First-principles data

crystal  symmetry  case  method  remark  result
RaIn2P2  #194  Cd substitutional on In, 1-in-12 replacement  PBEsol  doubtful: the moment doesn't fit the electron count, so bands are partly filled on this k-mesh  net spin moment of the cell 0.556 μB; largest spin moment on one atom 0.033 μB
CsRb3Cd2Sn2  Pm  neutral Rb vacancy (site 1 of 3), 32-atom cell  vdW-DF-C09  doubtful: the moment doesn't fit the electron count, so bands are partly filled on this k-mesh  net spin moment of the cell 0.679 μB; largest spin moment on one atom 0.234 μB
ZrVO4  #13  neutral O vacancy (3-fold site), 24 atoms/cell  PBEsol+U  -  net spin moment of the cell 6 μB; largest spin moment on one atom 1.858 μB
Fr2TlTaO4  #44  neutral Tl-on-Ta antisite, 32 atoms/cell  PBEsol  -  net spin moment of the cell 2 μB; largest spin moment on one atom 0.329 μB
Hf2TiGeO8  P2  neutral Hf vacancy (site 2 of 2), 36-atom cell  r²SCAN  doubtful: two programs disagree under PBEsol  net spin moment of the cell 4 μB
Al7P2As3Sb2  #160  neutral P vacancy (site 2 of 2), 56 atoms/cell  LDA  doubtful  net spin moment of the cell 0.000 μB; largest spin moment on one atom 0.000 μB
ScNi2AsO6  #146  neutral Ni vacancy (site 2 of 2), 40 atoms/cell  PBEsol  -  net spin moment of the cell 0.000 μB; largest spin moment on one atom 1.408 μB
Na2AuCoO4  Amm2  F substituting for O (5-fold site), 1 in 16  r²SCAN+rVV10  not the ground state  net spin moment of the cell 9 μB; largest spin moment on one atom 2.475 μB
MnTiF6  #148  neutral Ti self-interstitial, 32 atoms/cell  r²SCAN+rVV10  -  net spin moment of the cell 24 μB; largest spin moment on one atom 4.397 μB
K4Na2AsBi  #187  Te substitutional on As, 1-in-4 replacement  PBEsol  doubtful  net spin moment of the cell 0.235 μB; largest spin moment on one atom 0.007 μB
Mn2Cr3FeO8  #166  neutral Fe-on-Mn antisite, 28 atoms/cell  MS0  doubtful: the moment doesn't fit the electron count, so bands are partly filled on this k-mesh  net spin moment of the cell 8.353 μB; largest spin moment on one atom 4.365 μB
ordered Mg0.2Cd0.4Zn0.4O  #8  Fe substitutional on Zn (site 2 of 2), 1-in-6 replacement  SOGGA11  doubtful: the moment doesn't fit the electron count, so bands are partly filled on this k-mesh  net spin moment of the cell 4.816 μB; largest spin moment on one atom 3.830 μB
Pb2As3O6Br  P21/m  Te substituting for Br, 1 in 4  r²SCAN  -  net spin moment of the cell 1 μB; largest spin moment on one atom 0.659 μB
TaP  #109  Mn substitutional on Ta, doped with 10% manganese  PBEsol  doubtful: the moment doesn't fit the electron count, so bands are partly filled on this k-mesh  net spin moment of the cell 1.371 μB; largest spin moment on one atom 1.508 μB
ordered Mg0.5Zn0.5Se  #156  neutral Zn vacancy (site 3 of 3), 36 atoms/cell  PBEsol  doubtful: the moment doesn't fit the electron count, so bands are partly filled on this k-mesh  net spin moment of the cell 0.981 μB; largest spin moment on one atom 0.125 μB
Ta2VO6  #12  neutral O vacancy (next to 1 Ta), 36 atoms/cell  vdW-DF-C09  -  net spin moment of the cell 12 μB; largest spin moment on one atom 2.719 μB
orthorhombic SiS2  #72  Br substitutional on S, 1-in-32 replacement  TASK  -  net spin moment of the cell 1.003 μB; largest spin moment on one atom 0.194 μB
ordered In0.6Al0.4As0.2Sb0.8  #44  neutral Al vacancy (next to 2 As and 2 Sb), 30 atoms/cell  r²SCAN  doubtful: the moment doesn't fit the electron count, so bands are partly filled on this k-mesh  net spin moment of the cell 1.138 μB; largest spin moment on one atom 0.202 μB
Cs2SeF4Cl2  #87  O substitutional on Cl, 1-in-8 replacement  r²SCAN  -  net spin moment of the cell 1 μB; largest spin moment on one atom 0.318 μB
Rh5PtNi2  #139  neutral O at an interstitial site, 32 atoms/cell  HSE06  -  net spin moment of the cell 18 μB; largest spin moment on one atom 1.470 μB
ordered W0.25Mo0.75Se2  #187  Sb substitutional on W, 1-in-4 replacement  r²SCAN+D3(BJ)  -  net spin moment of the cell 1 μB; largest spin moment on one atom 0.213 μB
tetragonal SrMoO4  -  Co substitutional on Mo, doped with 25% cobalt  LDA  -  net spin moment of the cell 1 μB; largest spin moment on one atom 0.503 μB
Na2ThF6  #150  neutral H at an interstitial site, 27 atoms/cell  r²SCAN+D3(BJ)  -  net spin moment of the cell 1 μB; largest spin moment on one atom 0.347 μB
Zn2SiO4-V  -  Ag substitutional on Zn (site 2 of 3), 1-in-8 replacement  PBEsol  -  net spin moment of the cell 1 μB; largest spin moment on one atom 0.435 μB